(10$\bar{1}$4) MgCl$_{2}$ surface, ligand transfer Cl* + Hacac → acac* + HCl, which hands acac to a top Mg atom (originally bonded to 5 Cl), 1.56 nm² supercell by r2SCAN+rVV10 => length of the new O-Mg bond in the product 2.13 Å